tetragonal W$_{2}$Sb in No. 129; DFT-r2SCAN; mean atomic volume 19.7 A^3/atom
orthorhombic SrReO$_{4}$ in No. 63; DFT-HSE06; mean atomic volume 13.7 A^3/atom